1. SrF2, slab cut parallel to the (111) plane, thickness: approx. 10 Å: HSE06 hybrid DFT EA 1.1 eV
2. WSSe (space group P3m1), nanosheet, 2-layer-thick film: r²SCAN+D3(BJ) EA 3.4 eV